Calculated properties

* CuIn (#164), at the lattice parameters of AuIn: DFT (r2SCAN) mean nearest-neighbour (NN) spacing 2.622 Å, avg. NN distance at the Cu site (6 neighbors) 2.622 Å
* HfSiC$_{2}$ (#186), +1.5% (10-10) biaxial strain, out-of-plane dimension fixed: DFT (PBEsol) mean nearest-neighbour (NN) spacing 1.960 Å, minimum first-shell distance around Hf 2.090 Å, first-shell Hf bond distance (max.) 2.250 Å
* Zr2Fe (I4/mcm), +1.5% uniaxial strain along [100], other dimensions held: DFT (r2SCAN) mean nearest-neighbour (NN) spacing 2.700 Å, minimum first-shell distance around Zr 2.700 Å, first-shell Zr bond distance (max.) 2.725 Å
* Ir$_{3}$Rh (#12), strained +3.38% in shear between [100] and [010]: DFT (PBEsol) mean nearest-neighbour (NN) spacing 2.663 Å, minimum first-shell distance around Rh 2.676 Å, first-shell Rh bond distance (max.) 2.750 Å
* lead metasilicate (PbSiO$_{3}$) (#221), strained +6.75% in shear between [001] and [110]: DFT (PBEsol) mean nearest-neighbour (NN) spacing 1.998 Å, minimum first-shell distance around O 1.856 Å, first-shell O bond distance (max.) 1.857 Å
* alpha-germanium monoselenide, -4.5% strain along the [001] axis, no transverse cell relaxation: rev-vdW-DF2 mean nearest-neighbour (NN) spacing 2.579 Å, minimum first-shell distance around Ge 2.579 Å, first-shell Ge bond distance (max.) 2.615 Å
* CuI2, sheet: DFT (r2SCAN) mean nearest-neighbour (NN) spacing 2.547 Å, distance between the outermost atomic planes 3.247 Å, unit-cell parameter a 3.924 Å, avg. NN distance at the Cu site (4 neighbors) 2.547 Å
* TaWMo$_{3}$P$_{5}$ (#156), -2.4% (10-10) biaxial strain, out-of-plane dimension fixed: DFT (PBEsol) mean nearest-neighbour (NN) spacing 2.405 Å, minimum first-shell distance around W 2.405 Å, first-shell W bond distance (max.) 2.417 Å
* Ge$_{4}$SSe$_{3}$ (#4), +2.4% strain along the [010] axis, no transverse cell relaxation: rev-vdW-DF2 mean nearest-neighbour (NN) spacing 2.546 Å, minimum first-shell distance around Ge 2.462 Å, first-shell Ge bond distance (max.) 2.621 Å
* CdAl$_{2}$Se$_{2}$Te$_{2}$ (#5), +3% (001) biaxial strain, out-of-plane dimension fixed: DFT (PBEsol) mean nearest-neighbour (NN) spacing 2.537 Å, minimum first-shell distance around Al 2.432 Å, first-shell Al bond distance (max.) 2.649 Å
* ZrHfSi$_{2}$ (#11), at the lattice parameters of ZrTiSi$_{2}$: DFT (PBEsol) mean nearest-neighbour (NN) spacing 2.522 Å, avg. NN distance at the Hf site (7 neighbors) 2.688 Å
* Hf$_{2}$W$_{2}$AlC$_{3}$ (#164), +3% (0001) biaxial strain, out-of-plane dimension fixed: DFT (r2SCAN) mean nearest-neighbour (NN) spacing 2.310 Å, minimum first-shell distance around C 2.131 Å, first-shell C bond distance (max.) 2.388 Å